Computed values

Q: What does RPBE//rev-vdW-DF2 give for Mo–I bond cleavage in adsorbed MoI on Mo(111), leaving Mo* and I*?
A: The forward barrier E_a,fwd, referenced to the adsorbed reactant is 0.29 eV.

Q: What does RPBE//rev-vdW-DF2 give for the reaction cyclo[C(CHCH2)CHCHCHCHCH]* → cyclo[C(CHCH)CHCHCHCHCH]* + H* on Ru(10-11)?
A: The forward barrier E_a,fwd, referenced to the adsorbed reactant is 0.47 eV and the saddle-point energy with respect to the gaseous reactant is -1.25 eV.